HSE gives C at the O position complexed with Sc at the Hf position in m-HfO₂ (charge +2, spin 1/2, on the O site with 3 Hf at a mean 2.08 Å, about C1 symmetry, nucleus: Hf with 6 O at 2.07 to 2.20 Å and 1 C at 2.29 Å, 2.29 Å from the atom with the most spin) (remark: the isotropic part lacks core polarization) an isotropic hyperfine coupling constant of ¹⁷⁷Hf of 37.8 MHz and a ¹⁷⁷Hf dipolar HFC A_dip (A∥ = A_iso + 2A_dip) of 11.9 MHz.